Calculated properties

* trigonal Ti2SnS6 (P-3m1, No. 164): mBEEF (remark: doubtful: it includes the strain energy of another functional's geometry) enthalpy of formation -1.05 eV atom⁻¹
* monoclinic Mg2HfO4 (C2/m, No. 12): r2SCAN meta-GGA enthalpy of formation -3.33 eV atom⁻¹
* CaGa3 (Pm-3m): MS1 enthalpy of formation -0.29 eV atom⁻¹
* BaPdCuGa (R3m): PET-OMAD-S (machine-learned potential) enthalpy of formation -0.43 eV atom⁻¹
* monoclinic Zr3GeO8 (C2/m, No. 12): r2SCAN meta-GGA enthalpy of formation -3.16 eV atom⁻¹
* CaLaCoNi (Amm2): DFT (PBEsol) enthalpy of formation -0.06 eV atom⁻¹
* tetragonal ZrRu4Ga3 (P4/mmm, No. 123): DFT (PBEsol) enthalpy of formation -0.46 eV atom⁻¹
* cubic Ti6IrBi (Pm-3, No. 200): r2SCAN meta-GGA enthalpy of formation -0.38 eV atom⁻¹